DFT results

According to PBEsol+DMFT, LaMnNP [P4/nmm] (under biaxial strain of +3% in the (001) plane, other dimensions fixed) has a largest paramagnetic-state d-shell local moment at long times of 1.094 Bohr magnetons, a max. instantaneous d moment of 2.162 Bohr magnetons and a ratio of the quasiparticle effective mass to the band mass of 2.422.